Simulation summary

1. polar orthorhombic (Pca21) ZrO2 with Y on 12.5% of the cation sites and F on 6.25% of the anion sites, stress-free, one quasi-random Zr28Y4O60F4 cell: r2SCAN+rVV10 (remark: not checked against measurements) Hill bulk modulus 205 GPa, Hill shear modulus 100 GPa
2. N on O's site in amorphous Ga-Zn oxide (Ga:Zn = 1:2), at an O site originally bonded to Ga at 1.89 Å, Zn at 1.96 Å, Zn at 2.01 Å, Zn at 2.02 Å: HSE06 (relaxed in HSE06) (remark: a learned potential made the glass; not checked against measurements, and a related check on crystals missed; the RPA puts such levels lower in energy; one site in one model) transition level below conduction band (+1/-1) 0.86 eV
3. isolated neutral Zn–W atom pair, lowest-energy state found, ratio of the interatomic potential to the unscreened nuclear repulsion: scalar-relativistic r2SCAN (remark: not checked against measurements; lacks spin-orbit coupling, which matters here) screening function (1.6 Å apart) 0.000601, screening function (1.8 Å apart) 0.000280, screening function (2 Å apart) 9.84e-05, screening function (2.2 Å apart) 3.4e-06, screening function (2.4 Å apart) -4.14e-05
4. dissociative electron attachment to gas-phase SnO(OH) producing SnO⁻ and OH: CCSD(T)//ωB97X-D3(BJ) (remark: not checked against measurements) thermochemical threshold energy at 0 K 1.13 eV
5. single Ag_Si defect 1.4 Å beneath the Si-terminated NiSi₂(111) surface: rev-vdW-DF2 height of Ag above the clean surface's top atoms -1.52 Å, displacement of Ag from the lattice site 0.08 Å, distance from Ag to the nearest Ni 2.51 Å, distance from Ag to the nearest Si 2.61 Å, Bader charge of Ag -0.24 e, largest displacement of a host atom 0.24 Å
6. unsupported (100) slab of rutile TiO₂ (space group P42/mnm) containing 6 cation layers, equilibrium in-plane lattice, per-area values based on the as-cut area, adsorbate-free: one-shot HSE06 on r2SCAN+rVV10 orbitals and geometries (remark: not checked against measurements) surface energy (mean of both faces) 0.71 J/m²
7. Al(Me-amd)(C₂H₅)₂ adsorbed on Al/Ir-terminated IrAl(110), Me-amd: N,N'-dimethylacetamidinate: RPBE//rev-vdW-DF2 (remark: the same calculation in rev-vdW-DF2 missed its lab check) adsorption energy (negative if bound) -0.02 eV, formation energy (against Al(s), CH4(g), NH3(g) and H2(g)) 7.54 eV
8. gaseous MnOCl⁻, sextet, anion of: chlorooxomanganese: ωB97X-D3(BJ) Mn-O distance 1.697 Å, Mn-Cl distance 2.323 Å, Cl-Mn-O angle 180 degrees
9. interstitial-type H defect near the boundary of non-crystalline Al₂O₃ on non-crystalline InGa₃Zn₂O₈, 6.4 Å inside a-InGa₃Zn₂O₈ from interface 1, coordinated by 1 O (q = +1) or 2 Zn (q = -1): HISS (remark: one site in one model; one charge is only metastable; the glass itself may hold the carrier; the same calculation in HSE06 missed its lab check) transition level above valence band of amorphous InGa3Zn2O8 (+1/-1) 4.10 eV
10. aqueous-phase Si-H cleavage reaction between HF and the Si(GeH₃)₂F-H cluster representing SiGe, 3 additional explicit water molecules, 1 M etchant, associative mechanism: PBE0-D3(BJ)/SMD//B3LYP-D4 (remark: this method missed its lab check) Gibbs energy of the reactant complex relative to the separated reactants (25 °C) 27.7 kJ/mol, Gibbs energy of the first transition state relative to the separated reactants (Si-F forms and H transfer, 25 °C) 30.8 kJ/mol, Gibbs energy of the intermediate relative to the separated reactants (adduct, 25 °C) 29.1 kJ/mol, Gibbs energy of the second transition state relative to the separated reactants (Si-H breaks and H transfer, 25 °C) 58.6 kJ/mol, Gibbs energy of the product complex relative to the separated reactants (25 °C) -41.8 kJ/mol
11. cubic copper [Fm-3m, No. 225], Al-N pair (Al on Cu's site and interstitial N), 108-site supercell, pair separation 4.05 Å, 1 common host neighbor, N coordinated by 6 Cu: r2SCAN meta-GGA shortest N-Cu distance 1.91 Å
12. magnesium oxide, point defect Ge_Mg, defect charge of +2: r2SCAN meta-GGA (remark: such values missed their lab check, which had only other elements; the frozen core may make Mg's shifts 10 to 20% too large) initial-state Mg 2p binding-energy shift from the perfect crystal (mean over 9 atoms 3.0 Å from the defect's centre) 0.81 eV, initial-state Mg 2p binding-energy shift from the perfect crystal (mean over 2 atoms 4.3 Å from the defect's centre) 0.83 eV
13. isolated neutral Nb–Pd atom pair, spin-polarized (unrestricted), lowest state found: scalar-relativistic MP2 (remark: less sure, as one determinant describes the pair poorly; unlike r2SCAN's) net number of unpaired spins (1.1 Å apart) 1
14. the gas-phase ion-pair formation e⁻ + W(CO)5(OH2) → W(CO)5⁻ + H2O⁺ + e⁻: r2SCAN-D4//ωB97X-D3(BJ) (remark: not checked against measurements) thermochemical threshold energy at 0 K 10.93 eV
15. β-gallium oxide, nearest-neighbor F_O–Vac_Ga pair, charge 0, spin 1, on the Ga site with 4 O at a mean 1.84 Å and the O site with 3 Ga at a mean 1.91 Å, about C1 symmetry, nucleus: O with 3 Ga at 1.86 to 2.01 Å, 4.91 Å from the atom with the most spin: r2SCAN on HSE06 geometries net spin on the atom (in its Voronoi cell) 0.473 electrons
16. zinc-blende SiGe, point defect Bᵢ, an ordered alloy, charge +1, C3v symmetry, local vibrational mode: the highest of 3 found about its light atoms: r2SCAN meta-GGA (remark: the structure may be metastable in r2SCAN; further local modes may be missing) harmonic wavenumber 697 cm-1, harmonic wavenumber (64-site cell, one k-point) 714 cm-1, harmonic wavenumber (¹⁰B in place of ¹¹B at the defect's B) 726 cm-1, harmonic wavenumber (³⁰Si in place of ²⁸Si at a Si 2.02 Å from the defect's B) 694 cm-1